Simulation summary

crystal, symmetry, functional, result
V3Pd4, P6/mmm, r²SCAN, plasma frequency 4.43 eV; rms Fermi velocity 3.56 ×10⁵ m/s; resistivity times mean free path 9.97 ×10⁻¹⁶ Ω m²; lowest plasma frequency 4.36 eV; highest plasma frequency 4.56 eV; resistivity times mean free path along best axis 7.88 ×10⁻¹⁶ Ω m²
CuAgZn6, P-6m2, r²SCAN, colour CIELAB (L*) 83; colour CIELAB (a*) -3; colour CIELAB (b*) -7; colour CIELAB (C*) 8
C21H40N8O11, P1, r2SCAN+rVV10, "electrons per atom (filled shells, N 2p) 3.8; band centre from the valence band top (filled shells, N 2p) -5.18 eV"
barium metavanadate, P2_1/c, r²SCAN, nearest neighbours (V–O) 1.63 Å; nearest neighbours (Ba–O) 2.73 Å
CaZrAs, P4/nmm, r²SCAN, absorption of a small sphere in water (400 to 700 nm) 13 μm²/μm³; absorption of a small sphere in water (700 to 1350 nm) 5.3 μm²/μm³
La2CoRu2, Immm, r²SCAN, log moment slope with log volume 1.03; hydrostatic bulk modulus 94.7 GPa
NbV2, P6_3/mmc, r²SCAN, colour CIELAB (L*) 84; colour CIELAB (a*) -2; colour CIELAB (b*) 3; colour CIELAB (C*) 4
SrPdSb, P-6m2, r2SCAN+rVV10, resistivity times mean free path along worst axis 25.6 ×10⁻¹⁶ Ω m²